Computed values

Within rev-vdW-DF2, acac-covered CoSi(100) with Co/Si termination (1.56 nm² cell, acac: acetylacetonate) is found to have a surface work function at 5.1 adsorbates/nm² of 4.99 eV and an average net Bader charge on each adsorbate at 5.1 nm^-2 of -0.88 e. Within r²SCAN+rVV10, the reaction O-H* + MoCp2H2 → O-MoH(C5H5)2* + H2 (MoCp2H2 = bis(cyclopentadienyl)dihydridomolybdenum) on Cu₂O(100) with a bridging OH density of 5.6 nm⁻², as a model of the native oxide on Cu (lateral cell area: 1.43 nm²) (remark: an unconfirmed saddle) is found to have a lower bound on the imaginary frequency along the reaction coordinate at the transition state of 468 1/cm. Within B2GP-PLYP-D3(BJ)//ωB97X-D3(BJ), the gas-phase dissociative ionization e⁻ + HfCp2Me → HfCp2⁺ + CH3 + 2 e⁻ (remark: not checked against measurements) is found to have a thermochemical threshold at 0 K of 8.50 eV. an isolated system of one neutral indium atom and one neutral xenon atom (lowest electronic state found, relative to the separated-atom limit) was studied in scalar-relativistic MP2 (remark: not checked against measurements), where its interatomic potential energy U(r) at r = 1.2 Å equals 134.2 eV, its interatomic potential energy U(r) at r = 1.3 Å equals 91.06 eV, its interatomic potential energy U(r) at r = 1.4 Å equals 63.07 eV, its interatomic potential energy U(r) at r = 1.5 Å equals 44.35 eV, its interatomic potential energy U(r) at r = 1.6 Å equals 31.51 eV and its interatomic potential energy U(r) at r = 1.8 Å equals 16.19 eV. An O atom (neighbours In at 2.10 Å (which has 5 O), In at 2.13 Å (5 O), In at 2.14 Å (5 O), Zn at 2.41 Å (5 O); 2.88 Å from the defect) at an O vacancy holding one H (charge +1; as H on metal; the missing O was bonded to 4 In; nearest metals In at 2.0 Å, In at 2.2 Å, In at 2.8 Å, In at 3.0 Å and In at 3.6 Å) in amorphous indium zinc oxide with an atomic In:Zn ratio of 5:1 was studied in LAK on r²SCAN geometries (remark: such values missed their lab check; a learned potential made the glass), where its NQCC C_Q for ¹⁷O equals 4.97 MHz and its EFG tensor asymmetry equals 0.54. Within r²SCAN-D4//ωB97X-D3(BJ), the gas-phase dissociative ionization e⁻ + Hf(MeCp)(NMe2) → Hf(NMe2) + MeCp⁺ + 2 e⁻ (remark: not checked against measurements; a ground state's spin is unsure) is found to have a thermochemical threshold at 0 K of 11.94 eV. Within PBE0-D3(BJ)//ωB97X-D3(BJ), the gas-phase dissociative ionization e⁻ + ZnEtPh → ZnPh⁺ + C2H5 + 2 e⁻ (remark: not checked against measurements) is found to have a thermochemical threshold at 0 K of 9.84 eV. Within ωB97M-V/SMD//B3LYP-D4, the fifth transition state in the aqueous cleavage of the Si-O bond of SiF3-OB(OH)3⁻ (a cluster model of borosilicate glass) by water (helped by H3PO4) (3 further explicit waters, etchant at 1 mol/L, associative path; at this point: Si-O breaks) is found to have a Si–O(leaving group) Wiberg bond index of 0.05, a partial charge on the central Si from IAO population analysis of 2.02 e and an IAO partial charge of the leaving oxygen atom of -0.79 e. a vacuum-separated ZrO₂ (112) slab containing 8 cation planes and constructed from the tetragonal structure (space group P42/nmc) (planes indexed in a 3.6 Å × 3.6 Å × 5.2 Å cell, peroxide-type O adatom coverage of 3 per 37 Å² cell on each face) was studied in r²SCAN+rVV10 (remark: not checked against measurements), where its mean cation–anion bond length in cation layer 1 (numbered from the surface, average of the two faces) equals 2.158 Å, its mean cation–anion bond length in cation layer 2 (numbered from the surface, average of the two faces) equals 2.127 Å, its mean cation–anion bond length in cation layer 3 (numbered from the surface, average of the two faces) equals 2.185 Å and its mean cation–anion bond length in cation layer 4 (numbered from the surface, average of the two faces) equals 2.143 Å. the reaction Ru(EtCp)(dmpd)* → Ru(CH3C(CH)CHC(CH2)CH3)(EtCp)* + H* on Ru(0001) precovered with 7.5 NH per nm² (1.59 nm² cell, dmpd: 2,4-dimethylpentadienyl) was studied in rev-vdW-DF2 (remark: this method missed its lab check on clean surfaces' barriers), where its intrinsic activation energy of the surface step, from the adsorbed reactant equals 0.65 eV. Ga/Ta co-substituted Pca2₁ Hf₀.₅Zr₀.₅O₂ (Ga on 3.12% of cation sites, Ta on 3.12% of cation sites) (stress-free, one Hf₁₅Zr₁₅GaTaO₆₄ SQS, homogeneous ferroelectric reversal along the tetragonal-mediated path) was studied in r²SCAN+rVV10 (remark: this method missed its lab check; real films switch at far lower fields), where its intrinsic coercive field for forward switching, from the steepest slope of the energy path equals 11.6 MV/cm and its intrinsic coercive field for backward switching, from the steepest slope of the energy path equals 11.9 MV/cm. atomic fluorine adsorbed as a layer on Cu(111) (simulation cell of 0.9 nm² in the surface plane) was studied in harmonic free energies on rev-vdW-DF2 (remark: rough, and ignores reactions), where its thermodynamic equilibrium coverage (T = 200 °C, p = 10 Pa F₂) equals 15.5 per nm², its thermodynamic equilibrium coverage (T = 300 °C, p = 10 Pa F₂) equals 15.5 per nm² and its thermodynamic equilibrium coverage (T = 400 °C, p = 10 Pa F₂) equals 15.5 per nm².